DFT results

Within RPBE, the (110) surface of B2 PdAl [Pm-3m] (10.9 Å film) is found to have a work function of 4.68 eV.

Within PBE+rVV10L, rock-salt zirconium mononitride(001) surface (20.5 Å thin film) is found to have a work function of 2.33 eV. In the lab, ZrN (Fm-3m) shows a work function of 3.9 eV.

BiPdSb(001) surface [P-1, triclinic] (19.0 Å thin film) was studied in AM05, where its work function equals 3.81 eV.

Within PBEsol, Hf2CO(10-10) surface [R-3m, rhombohedral] (4.7 Å thin film) is found to have a work function of 3.85 eV.

Within r2SCAN, CuYAs2(100) surface [P4/nmm, tetragonal] (3.9 Å thin film) is found to have a work function of 4.39 eV.

GaHf2Si(100) surface [Pmn21, orthorhombic] (3.7 Å thin film) was studied in PBE, where its work function equals 4.02 eV.

Within r2SCAN, the (001) surface of B20 NiSi [P213] (4.5 Å film) is found to have a work function of 4.81 eV. When NiSi (Pnma) is measured, the work function is 4.82 eV.

Within PBE, I substituting for Se (next to 1 Bi and 2 Sb) in a sheet of BiSbSe2Te (1 in 8) (remark: doubtful) is found to have a work function of 4.51 eV.

The (001) surface of TiW [P21/m] (5.1 Å film) was studied in r2SCAN, where its work function equals 3.42 eV.

Within PBEsol, Sn2CuAu(11-20) surface [P-3m1, trigonal] (8.5 Å thin film) is found to have a work function of 4.55 eV.

Within PBEsol, calcium hexaboride(110) surface [Pm-3m, cubic] (11.7 Å thin film) is found to have a work function of 5.09 eV. As measured, CaB6 (Pm-3m) has a work function of 2.86 eV (thermionic emitter).

Within PBE, ReP3(001) surface [Pnma, orthorhombic] (10.3 Å thin film) is found to have a work function of 4.85 eV.

α-nickel monosulfide(11-20) surface [P63/mmc, hexagonal] (5.1 Å thin film) was studied in r2SCAN, where its work function equals 5.24 eV.

Within PBE+D3(BJ), a two-dimensional structure of WTaS2Se2 [Pm, monoclinic] (2-layer slab) (remark: doubtful) is found to have a work function of 5.50 eV.

A (110)-cut slab of sodium bismuthide (with a thickness of about 13 Å) was studied in LDA, where its work function equals 3.19 eV.

CuCdGe(010) surface [Ima2, orthorhombic] (12.7 Å thin film) was studied in PBE, where its work function equals 4.18 eV.